First-principles data

At the r2SCAN+U level, CaNi2(O2)(PO4)2 in Fddd, no. 70 shows an electric field gradient Vzz at Ca of -0.66 ×10²¹ V/m², a ηQ(Ca) of 0.41, a Ca quadrupolar coupling constant CQ (absolute value) of 0.655 MHz, a highest nuclear quadrupole resonance frequency of calcium of 0.138 MHz, an electric field gradient Vzz at Ni of 12.3 ×10²¹ V/m² and a ηQ(Ni) of 0.21.